{"compound": "amorphous phase of InGaZnO4 (3 K/ps quench)", "system": "Zn atom (bonded to 4 O; 3.58 Å from the defect) at an O vacancy holding two H (charge +2; as one H on metal and a hydroxyl; the missing O was bonded to 2 In and 1 Ga; nearest metals Ga at 1.9 Å, In at 2.0 Å, In at 2.3 Å, Ga at 3.3 Å and Zn at 3.6 Å)", "method": "r2SCAN", "remark": "not checked against measurements; a learned potential made the glass; without the cell's charged background, about 0.2 eV higher per unit of positive charge; with the core hole its sign may differ", "initial-state Zn 1s core-level binding energy shift relative to the Zn average in the defect-free film [eV]": 0.38, "Zn 1s binding energy shift in the initial-state approximation, relative to the same atom without the defect [eV]": 0.18}